As2Se3 (C2/m), interstitial O; r²SCAN+rVV10; distance from the O atom to its nearest neighbour, As (charge 0) 1.75 Å; distance from the O atom to its nearest neighbour, As (charge -2) 1.77 Å
zinc-blende InAs (F-43m), interstitial O; r²SCAN+rVV10; distance from the O atom to its nearest neighbour, As (charge 0) 1.79 Å